DFT results

Task: estimate the HSEsol result for ZrFeRhGa (F-43m) (+1.5% biaxial strain in the (001) plane, other dimensions held) (remark: doubtful).
Answer: calculated E<sub>gap</sub> 0.71 eV

Task: estimate the DFT-r2SCAN result for InAl<sub>2</sub>As<sub>2</sub>Sb (Pm, monoclinic) (at the lattice parameters of GaAl<sub>2</sub>As<sub>2</sub>Sb) (remark: without LO-TO splitting).
Answer: highest optical phonon frequency at Γ 386 1/cm

Q: What does DFT-PBEsol give for LiZrRhPb (F-43m)?
A: The electron effective mass is 2.68 m₀.

Q: What does DFT-PBEsol give for HfTiZnCu (P4mm, tetragonal)?
A: The volume per atom is 15.7 A^3/atom.

Task: estimate the TM result for CoSn<sub>2</sub> (I4/mcm, tetragonal) (uniaxial [100] strain of +2.4%).
Answer: electronic density of states near the Fermi level (within about 0.2 eV) 0.448 states/eV per atom, strain energy 5.981 meV/atom and σ<sub>uniaxial</sub> (tensile > 0) 4.879 GPa

Task: estimate the PET-OMat-S (machine-learned potential) result for SrAu<sub>2</sub>GaSn (Imm2, orthorhombic).
Answer: volume per atom 23.9 A^3/atom

Task: estimate the DFT-PBEsol result for Cr<sub>2</sub>Mn (Cmcm, orthorhombic).
Answer: calculated E<sub>gap</sub> 0.00 eV

Task: estimate the revTPSS result for MnZn3Se4 (P-43m).
Answer: largest local spin magnetic moment μ<sub>spin</sub> 4.114 μ_B

Task: estimate the DFT-r2SCAN result for MnCo<sub>2</sub>Pd (P4mm, tetragonal) (remark: without LO-TO splitting).
Answer: highest optical phonon frequency at Γ 264 1/cm

Q: What does DFT (LDA) give for Sc3Ag2Ir (P-3m1)?
A: The electronic density of states near the Fermi level (within about 0.4 eV) is 0.722 states/eV per atom, the Voigt–Reuss–Hill shear modulus is 39.15 GPa, the Young's modulus E in the Hill approximation is 106.6 GPa, the highest phonon frequency at q = 0 for the cell used in the calculation is 241.8 1/cm, the enthalpy of mixing ΔH<sub>mix</sub> from the Pm-3m end members ScIr and ScAg is -7.223 meV/atom and the VRH Poisson's ratio is 0.362.

Task: estimate the DFT-PBEsol result for K<sub>4</sub>ZnSb<sub>2</sub> (R-3m, rhombohedral) (remark: doubtful).
Answer: average high-frequency dielectric constant 5.306 and polarization-averaged long-wavelength refractive index 2.304

Task: estimate the DFT-PBEsol result for LaPt<sub>4</sub>Zn<sub>2</sub> (I4/mmm, tetragonal).
Answer: formation energy -0.63 eV per atom